Simulation summary

Q: What does r2SCAN+rVV10 give for one H2 molecule in a-AlN (static structure, most stable location in one simulation box, center-to-nearest-atom distance in undisturbed glass: 2.37 Å, shortest contact: H···N 2.21 Å) (remark: a learned potential made the glass; for the intact gas, which may also react with the glass)?
A: The q_Bader(molecule) is -0.07 e, the bond distance within the molecule is 0.759 Å, the maximum atomic displacement of the glass is 0.05 Å and the deformation energy of the glass is 0.02 eV.

Task: estimate the r2SCAN-D4//ωB97X-D3(BJ) result for ion-pair dissociation of gaseous LiI into Li⁺ and I⁻ by electron impact (remark: not checked against measurements).
Answer: thermochemical threshold at 0 K 5.85 eV

Q: What does r2SCAN+rVV10 give for hexafluoroacetylacetone (enol) adsorbed on bare Mo(110) (coverage 0.89 × 10¹⁴ cm⁻², molecular state)?
A: The net Bader charge of the adsorbate is -1.72 e and the work function change upon adsorption is -0.12 eV.

Task: estimate the CCSD(T)//ωB97X-D3(BJ) result for the polar dissociation of an isolated Hf(SH)₃ molecule to Hf(SH)₂⁺ and SH⁻ by electron impact (remark: not checked against measurements).
Answer: thermochemical threshold at 0 K 8.80 eV

Q: What does DFT (r2SCAN) give for an In atom (bonded to 5 O; 2.12 Å from the defect) at an O vacancy (charge +2; the missing O was bonded to 3 In; nearest metals In at 2.1 Å, In at 2.2 Å, In at 2.6 Å, In at 2.7 Å and Zn at 3.6 Å) in amorphous InGaZnO_x (In/Ga/Zn molar ratio 3/1/2) (remark: such values missed their lab check, which had only other elements; a learned potential made the glass)?
A: The ¹¹⁵In NQCC (C_Q) is 201 MHz and the EFG asymmetry parameter η is 0.79.

Task: estimate the r2SCAN ΔSCF on r2SCAN+rVV10 geometries result for a C atom (in C4H10O2Si; bonded to 3 H and C; one of 2 alike) of the adsorbed product of the step O-H* + O-Si(OEt)3* → (O)2Si(OEt)2* + EtOH (earlier: Si(OEt)4 binds at O-H and loses OEt as EtOH) on amorphous SiO2 with 4.1 OH per nm² (coverage 0.69 per nm²) (remark: its lab check passed, but had no case like this; one small patch, and a learned potential made the glass; the surface is metastable, as it has a lower form; the product may have lower forms).
Answer: C 1s XPS binding energy referred to the vacuum level of the surface before adsorption and calibrated to a single measured peak 290.56 eV

Q: What does DFT (r2SCAN) give for GaN (wurtzite), Sc content 50% of cation sites (ε = +1% (biaxial), (0001) film, Ga₂₄Sc₂₄N₄₈ SQS supercell, collective wurtzite-to-wurtzite inversion via the layered-hexagonal geometry) (remark: not checked against measurements)?
A: The switching barrier E_b is 142.0 meV per formula unit and the reaction energy of polarization switching, E_final − E_initial, without dopant rearrangement is 2.0 meV per formula unit.

Q: What does LC-ωPBE-D3(BJ)/SMD//B3LYP-D4 give for the conversion of H₂O and Zr(OH)₃(NH₂) to NH₃ and Zr(OH)₄ in an aqueous medium (1 M undissociated species in pure water, implicit solvent only) (remark: checked against only a few measurements)?
A: The ΔG_rxn at 25 °C is -64.4 kJ/mol.

Task: estimate the r2SCAN on r2SCAN+rVV10 geometries result for one N2 molecule in borophosphosilicate glass (BPSG) with 3 B and 2 P atoms per 14 Si atoms (Si₂₈B₆P₄O₇₅ cell) (most favorable site in one cell, center to nearest glass atom 3.06 Å before insertion, shortest contact after insertion 3.03 Å for N–O) (remark: not checked against measurements; the glass is a bond-switching model).
Answer: gas insertion energy E_ins (w.r.t. the free gas, negative for binding) -0.03 eV

Task: estimate the HSE06 on r2SCAN geometries result for an O atom (bonded to 2 In and 1 Ga at 1.82 to 2.23 Å) in amorphous InGaZnO_x (In/Ga/Zn molar ratio 2/2/1) (pristine, quenched model 2) (remark: such values missed their lab check; a learned potential made the glass).
Answer: ¹⁷O quadrupole coupling C_Q (eQV_zz/h) 5.11 MHz

Q: What does PBE0-D3(BJ)//ωB97X-D3(BJ) give for the ZrHCl₂ + Cl⁺ + 2e⁻ channel in the electron ionization of gas-phase ZrHCl₃ (remark: not checked against measurements)?
A: The thermochemical threshold at 0 K is 18.03 eV.

Task: estimate the r2SCAN+rVV10 result for Ti/1H-WSe₂ free-standing monolayer with two adjacent top-face Se monovacancies (one Ti atom) (remark: not checked against measurements; the top is a crossing of two electronic states).
Answer: permeation barrier through the sheet from the upper side, relative to the adsorption site where the atom lands 3.59 eV and through-layer migration barrier for an atom landing on the lower face, relative to its landing site 0.66 eV

Q: What does harmonic transition-state theory on RPBE//rev-vdW-DF2 give for CH₂NH_ad → CHNH_ad + H_ad on the (010) facet of ScSi terminated by both Sc and Si (axis lengths c < a < b)?
A: The log10 k_fwd (s⁻¹) at 200 °C is 5.9, the log10 k_fwd (s⁻¹) at 300 °C is 7.2, the log10 k_fwd (s⁻¹) at 400 °C is 8.1, the log10 of the backward rate constant in site⁻¹ s⁻¹ at 300 °C and unit coverages is 8.1 and the log10 of the fraction of gas-phase collisions with the surface that lead to reaction at 300 °C is -0.1.

Q: What does DFT (PBEsol) give for SiC [P6₃mc] (4H structure, (10-10) plane under equal biaxial tensile strain, unconstrained out of plane) (remark: past the first instability in r2SCAN)?
A: The in-plane Cauchy stress (σ_1 + σ_2)/2 under 16% biaxial strain is 45.1 GPa, the in-plane Cauchy stress (σ_1 + σ_2)/2 under 18% biaxial strain is 45.8 GPa, the in-plane Cauchy stress (σ_1 + σ_2)/2 under 20% biaxial strain is 45.8 GPa and the in-plane Cauchy stress (σ_1 + σ_2)/2 under 22% biaxial strain is 45.0 GPa.

Q: What does r2SCAN+rVV10 give for a free-standing (112) film of 8 cation layers cut from tetragonal (P42/nmc) HfO2 (indexed on a 3.6 × 3.6 × 5.2 Å cell, with 3 H2O taken up on each face per 36 Å² cell) (remark: not checked against measurements)?
A: The bulk energy difference ΔE, parent phase minus monoclinic (P21/c) phase is 127.8 meV per cation.

Task: estimate the PBE0-D3(BJ)//ωB97X-D3(BJ) result for the gas-phase dissociative ionization e⁻ + TaCl5(AsH3) → TaCl5⁺ + AsH3 + 2 e⁻ (remark: not checked against measurements).
Answer: thermochemical threshold at 0 K 10.65 eV

Q: What does r2SCAN+rVV10 give for the reaction HCl(g) → HCl(surface, split or whole) on initially bare amorphous Al2O3, after adsorbing 0.9 HCl per nm² (1.11 nm² cell) (remark: not checked against measurements; a rebuilt layer, which a real surface needn't reach; one patch of a glass that a learned potential made)?
A: The ΔE_r averaged over coverage from 0 to this value is -2.59 eV.

Q: What does HSE06 ΔSCF on r2SCAN geometries give for an O atom (neighbours Zn at 1.93 Å (which has 4 O), Zn at 2.09 Å (4 O), In at 2.18 Å (4 O), In at 2.23 Å (6 O); 3.15 Å from the defect) at an O vacancy (charge 0; the missing O was bonded to 2 In and 1 Ga; nearest metals In at 1.7 Å, In at 1.8 Å, Ga at 2.4 Å, Ga at 3.5 Å and In at 3.7 Å) in a-InGaZnO₄ cooled at a rate of 270 × 10¹² K/s (remark: not checked against measurements; a learned potential made the glass; includes a lasting rearrangement of the glass)?
A: The O 1s core-level binding energy shift relative to the O average in the defect-free film is -0.18 eV.

Task: estimate the hybrid DFT (HSE06) result for a germanium dangling bond with three germanium neighbors after fluorine addition, close to the interface of Al₂O₃ with Ge(001) (0.5 Å above the lower Ge(001)/Al₂O₃ interface, in the Ge, interface 2) (remark: one site in one model; the site was built around H, so may be tight; a lower structure may be missing; the defect moves or rebonds away from this site; not checked against measurements).
Answer: binding energy of F relative to a free F atom (positive if bound), charge state 0 before and after binding 4.31 eV, binding energy relative to an isolated F atom with the Fermi level at the Ge valence band maximum (positive = bound) 4.31 eV, F binding energy with respect to the isolated atom, Fermi energy at the centre of the Ge band gap (positive if binding is favourable) 4.06 eV and fluorine binding energy referenced to the free atom for a Fermi level at the germanium conduction band edge (positive when bound) 3.72 eV

Task: estimate the ωB97M-V/C-PCM//B3LYP-D4 result for H₃O⁺-assisted hydrolytic cleavage of the Si–O linkage of SiF₃-OGe(OH)₃ (a molecular model of SiGe oxide) in water (3 additional explicit H₂O, etchant at 1 mol L⁻¹, associative reaction path) (remark: this method missed its lab check; the change with temperature is unreliable; probably too high, as the hydronium must stay beside the bond).
Answer: log10 of the pseudo-first-order Eyring rate constant per bond in s⁻¹ at 80 °C and 1 mol/L etchant -0.9 and log10 of the pseudo-first-order Eyring rate constant per bond in s⁻¹ at 160 °C and 1 mol/L etchant -0.5

Task: estimate the ωB97M-V//ωB97X-D3(BJ) result for gaseous RhCp(thf) (name: (cyclopentadienyl)(tetrahydrofuran)rhodium) (remark: not checked against measurements).
Answer: VIE 5.96 eV and ionization energy (adiabatic) 5.56 eV

Task: estimate the transition-state theory on rev-vdW-DF2//r2SCAN+rVV10 (no better than guessing on published processes) result for the initial uptake of tricarbonyl(2,3-dimethylbutadiene)ruthenium after the inhibitor trimethoxy(propyl)silane (100 Pa; a full layer wherever it stays) on bare Ru(0001) vs. methylated a-SiO₂ as a SiOCH model (2.8 nm⁻² Si-CH₃, 1.4 nm⁻² OH) (partial pressure of the precursor: 10 Pa) (remark: this method missed its lab check on sticking probabilities; first steps on ideal surfaces, not a film's selectivity; one patch of a glass that a learned potential made; the slab may have a lower form; this approach missed its lab check on selectivity; uptake on Ru(0001) may be too high; uptake on SiOCH may be too low).
Answer: log10[uptake rate on Ru(0001) / uptake rate on SiOCH] at 150 °C -6.3

Q: What does r2SCAN+rVV10 give for polar o-ZrO₂ with 6.25% of the cations replaced by Ti ((111)-oriented film at +1% biaxial strain, single Zr₃₀Ti₂O₆₄ special quasirandom structure) (remark: not checked against measurements)?
A: The average low-frequency dielectric constant at constant strain is 28.5, the out-of-plane static relative permittivity of the film, strain-clamped is 27.8, the direction-averaged optical permittivity is 5.14, the ε_11^S (static, a = long axis) is 23.0, the strain-clamped static dielectric constant ε_bb is 30.6 and the static dielectric constant along the polar c axis at fixed strain is 31.9.

Q: What does hybrid DFT (HSE06) give for V_O near the m-HfO₂(001)/a-SiO₂ interface (layer: amorphous SiO₂, distance from interface 2: 6.2 Å, bonded atoms: 2 Si) (remark: one site in one model)?
A: The total spin moment in charge state +2 is 0.00 Bohr magnetons and the shortest Si···Si separation across the vacancy, charge state +2 is 4.41 Å.